First-principles data

Calculations on Ag2ZnIn (space group No. 225) with r²SCAN+rVV10 yield a magnetic moment per atom of 0.00 μ_B/atom.
Calculations on the (203) facet of BaMgS2 (space group No. 62) with r²SCAN yield an E_surf of 0.59 J/m2.
Calculations on KZnC13NF4 (space group No. 1) (no spin) with r²SCAN+rVV10 yield a ρ of 2.21 g/cm³ and a cohesive energy per atom of 6.27 eV per atom.
Calculations on the (100) facet of IrCuZn3 (space group No. 65) with r²SCAN yield an E_surf of 1.54 J/m2.